Calculated properties

Compound  Symmetry  Case  Functional  Remark  Enthalpy of formation [eV/atom]
scandium copper aluminum oxide ScCu2AlO4  C2/m  -  r2SCAN meta-GGA  doubtful: it includes the strain energy of another functional's geometry  -2.4
barium hafnium tin oxide Ba3HfSn2O9  P4/mmm  -  GGA-PBEsol  -  -2.7
MgZnO2  Cm  Cm order with 44% unlike pairs  GGA-PBE  -  -2.1
scandium tin germanide Sc3SnGe  Pm-3m  -  GGA-PBEsol  -  -0.4
Sr2ZnP2  Ibam  -  GGA-PBE  -  -0.9
LaTiNSe2  I212121  -  r2SCAN meta-GGA  doubtful: it includes the strain energy of another functional's geometry  -1.6
Mn-Pt-Ni compound Mn2PtNi  Cmmm  -  GGA-PBEsol  -  0.0
FeSi-type cobalt monogermanide  -  -  GGA-PBE  -  -0.2